With DFT-r2SCAN, we obtain for Tb₂CuGe₆ in #38 a states at the Fermi level per eV per atom of its element (Tb 5d) of 0.29, a states at the Fermi level per eV per atom of its element (Cu 3d) of 0.066, a states at the Fermi level per eV per atom of its element (Ge 4s) of 0.024 and a states at the Fermi level per eV per atom of its element (Ge 4p) of 0.17.
Calculations on nickeline (NiAs) with DFT-r2SCAN yield a reflectance (450 nm) of 44 %, a reflectance (550 nm) of 63 %, a reflectance (633 nm) of 67 % and a reflectance (650 nm) of 67 %.
With r2SCAN+rVV10, we obtain for C₁₆H₁₀F₂O₃ in #2 a mean Bader charge (C) of 0.26 e, a mean Bader charge (H) of 0.08 e, a mean Bader charge (O) of -1.17 e and a mean Bader charge (F) of -0.69 e.
Calculations on NiMn₂(PO₄)₃ in #5 with r2SCAN+U yield an energy of formation of -2.16 eV per atom.
Calculations on K₂UNpS₄ in #10 with r2SCAN+rVV10 yield a nearest neighbours (U–S) of 2.82 Å, a nearest neighbours (Np–S) of 2.83 Å and a nearest neighbours (K–S) of 3.18 Å.
With DFT-r2SCAN, we obtain for ordered AgBSe₁.₅S₀.₅ in #5 a bulk modulus of 81 GPa.
With DFT-r2SCAN, we obtain for Cs₃Cd₄F₁₂ in #229 an interband ε2 (3 eV) of 0.00 and an interband ε2 (5 eV) of 0.01.
With r2SCAN+rVV10, we obtain for SnTc2F8 in C2/m a nearest neighbours (Tc–F) of 1.92 Å and a nearest neighbours (Sn–F) of 2.44 Å.